DFT results

| Formula | Symmetry | System | Theory | Result |
|---|---|---|---|---|
| hexagonal InSnCu₂ | P6̄m2 | - | PBEsol | N(E) within ~0.4 eV of EF 0.337 states/eV per atom |
| rhombohedral InGa₃Al₃As₇ | R3m | under biaxial strain of -2.25% in the (0001) plane, other dimensions fixed | PET-OMat-S+D3(BJ) (machine-learned potential) | strain-induced change in total energy 12.95 meV atom⁻¹; average in-plane stress (tensile positive) -4.067 GPa |